Calculated properties

When a (11$\bar{2}$0) slab of Hf1 K2 O6 Re1 in R$\bar{3}$m is calculated with r2SCAN+rVV10, the WF is 4.12 eV.
We ran r2SCANh on Hg2SnSiP4 in I-4 (remark: without LO-TO splitting) and found that its highest phonon wavenumber at q = 0 (without LO–TO splitting) is 460 cm-1.
We ran r2SCAN+rVV10 on 1T-HfSe$_2$ in P$\bar{3}$m1 and found that its shear modulus G is 25 GPa and its elastic modulus is 61 GPa.
When C2 S2 Ta3 in R$\bar{3}$m is calculated with vdW-DF3-opt2, the magnetization M is 0.00 μB/atom.
We ran r2SCAN on a (001) slab of Ge3 In1 O4 Sc4 in P$\bar{4}$m2 and found that its WF is 4.23 eV.
We ran r2SCAN+rVV10 on Cs2CdSiSe4 in C2/c and found that its formation energy is -1.07 eV per atom.
When KSrHfWO6 in F-43m is calculated with r2SCAN+rVV10, the calculated electronic band gap is 0.00 eV.
When Y2NbC2 in P-3m1 (spin-orbit: if heavy) is calculated with r2SCAN with the coupling to phonons, the Sommerfeld coefficient γ (r2SCAN, SOC-corrected where applicable) is 9.93 mJ/(mol K²).
We ran AMSET without the carriers' screening of phonons (r2SCAN's bands fitted to HSE06's, with spin-orbit coupling) on Li2Ti2NiPdIn2 in P-4m2 (temperature: 600, bands: hse06, carriers: holes, doping: 19) and found that its p-type Seebeck coefficient S (10¹⁹ cm⁻³, 600 K, AMSET) is 545 uV/K, its maximum p-type power factor at 600 K from AMSET is 80.6 μW/(cm K²), its (S²σ)_max for hole doping along the highest-PF axis (AMSET, T = 600 K) is 86.5 μW/(cm K²), its p-type power factor anisotropy at 600 K (AMSET, best-axis peak over worst-axis value at the same doping) is 1.3 and its peak p-type ZT at 600 K with an assumed lattice thermal conductivity is 2.13.
We ran r2SCAN0 on F4 Ho1 Na1 in P$\bar{1}$ (remark: 4f levels left out) and found that its calculated electronic band gap is 10.46 eV.
When Al1 Ba2 Rb1 Te4 in Pnma is calculated with r2SCAN+rVV10, the formation energy is -1.49 eV per atom.
We ran r2SCAN on NaCaLuZn3O6 in P212121 and found that its calculated density is 6.38 g/cm³, its energy relative to competing phases is 77 meV atom⁻¹ and its energy of cohesion is 4.71 eV per atom.
When a (0001) slab of Ho6 O12 Re1 in R$\bar{3}$ is calculated with r2SCAN, the surface energy γ is 0.94 J m⁻².
We ran Boltzmann equation in r2SCAN+rVV10 on Cs2 K1 Sb1 in P6$_3$/mmc (temperature: 300) and found that its average κ$_L$ at 300 K (BTE, r2SCAN) is 0.57 W/m·K, its 300 K lattice thermal conductivity (LTC) in the lowest-κ direction from r2SCAN Boltzmann transport calculations is 0.53 W/m·K, its ratio of maximum to minimum directional lattice thermal conductivity at 300 K from the Boltzmann transport equation with the r2SCAN functional is 1.24, its average frequency-normalised phonon linewidth at 300 K (Boltzmann transport, r2SCAN) is 4.96 % and its off-diagonal fraction κ$_{OD}$/κ$_L$ at 300 K (BTE, r2SCAN) is 14.11 %.
We ran r2SCAN+rVV10 on a (001) slab of Mg1 S2 V1 in P4/mmm and found that its surface energy γ is 0.79 J m⁻².
When the (331) surface of Ca6Sn2NF in Fm-3m is calculated with r2SCAN (remark: may be polar), the surface energy γ is 0.90 J m⁻².